DFT results

| Compound | Symmetry | measured | Theory | Remark | Bulk elastic modulus [GPa] |
|---|---|---|---|---|---|
| body-centered tetragonal In | - | bulk modulus = 41 GPa (298 K) | PET-OMAD-S (machine-learned potential) | doubtful | 42 |
| BiRh₂Zr₂Sb | R3m, No. 160 | - | DFT-PBE | - | 130 |
| InAgTeSe | Pmm2, No. 25 | - | DFT-PBEsol | - | 49 |
| CoNi3B2 | Fmm2 | - | PET-OMat-S (machine-learned potential) | - | 256 |